Simulation summary

gaseous InMe3(SMe2)⁻, doublet, in loosely held pieces, anion of: (dimethyl sulfide)trimethylindium by ωB97X-D3(BJ) (remark: the ion is at best metastable) -> distance between the closest pair of indium and carbon atoms 2.234 Å, d(In–S) 5.035 Å
gaseous InMe3⁺, doublet, cation of: trimethylindium (TMIn) by ωB97X-D3(BJ) -> smallest indium–carbon internuclear separation (central atom to ligand) 2.088 Å, maximum In–C distance (central atom to ligand) 2.590 Å, smallest C–In–C bond angle 96 deg, ∠(C–In–C)_max 167 deg